| formula | space group | functional | electron mass (at 8° from the normal to the bc plane) [m_e] | electron mass (along b) [m_e] | electron mass (at 8° from c) [m_e] |
|---|---|---|---|---|---|
| Bi2ZnO4 | C2/m | r2SCAN | 0.37 | 0.43 | 1.6 |